Task: estimate the r2SCAN ΔSCF on r2SCAN+rVV10 geometries result for a C atom (in C12H10Co2O6; bonded to 3 C and Co) of reacted dicobalt hexacarbonyl tert-butylacetylene (rearranged) on clean m-HfO$_2$(-111) (coverage = 0.76/nm2) (remark: not checked against measurements; other products may be lower; less sure, as electrons probably drifted into a level that the hole pulls down).
Answer: core-level C 1s binding-energy shift (relative to C bonded to 2 C and 2 Co in gaseous CCTBA) 0.09 eV and final-state (screening) part of the C 1s shift (relative to C bonded to 2 C and 2 Co in gaseous CCTBA) -0.59 eV

Q: What does r2SCAN molecular dynamics give for the recoil ejection of H2O from the surface of α-quartz SiO2(0001) with 9.7 geminal silanols per nm², then modified (added HCl: 4.2 per nm²) (kick along the outward normal to the group H2O as a whole, which has 1 O-Si bond to the surface and whose O lies 3.30 Å below the highest atom, 1.44 nm² cell at 0 K) (remark: not checked against measurements; may be off, as the trajectory didn't conserve energy well)?
A: The outward kinetic energy left to the H2O once it has escaped (estimated after a recoil of 7.016 eV) is 0.21 eV.